Calculations on gaseous Sc(vinyl)3 (name: trivinylscandium) with ωB97M-V without VV10//ωB97X-D3(BJ) (remark: not checked against measurements) yield a mean electronic polarisability at zero frequency of 15.8 Å^3.

With ωB97M-V without VV10//ωB97X-D3(BJ), we obtain for gaseous Pt(C2Me2)(CO)2 (name: (2-butyne)dicarbonylplatinum) (remark: not checked against measurements) a mean electronic polarisability at zero frequency of 17.1 Å^3.

Calculations on gaseous BMe3(thf) (name: trimethyl(tetrahydrofuran)boron) with ωB97M-V without VV10//ωB97X-D3(BJ) (remark: not checked against measurements) yield a mean electronic polarisability at zero frequency of 15.7 Å^3.

Calculations on gaseous Mg(NH2)(NHtBu) (name: amido(tert-butylamido)magnesium) with ωB97M-V without VV10//ωB97X-D3(BJ) (remark: not checked against measurements) yield a mean electronic polarisability at zero frequency of 14.0 Å^3.

Calculations on gaseous BMe3(NHMe2) (name: (dimethylamine)trimethylboron) with ωB97M-V without VV10//ωB97X-D3(BJ) (remark: not checked against measurements) yield a mean electronic polarisability at zero frequency of 13.5 Å^3.

With ωB97M-V without VV10//ωB97X-D3(BJ), we obtain for gaseous Te(NEt2)(OH) (name: (diethylamido)(hydroxo)tellurium) (remark: not checked against measurements) a mean electronic polarisability at zero frequency of 15.3 Å^3.

Calculations on gaseous Sb(SMe)3 (name: tris(methanethiolato)antimony) with ωB97M-V without VV10//ωB97X-D3(BJ) (remark: not checked against measurements) yield a mean electronic polarisability at zero frequency of 22.0 Å^3.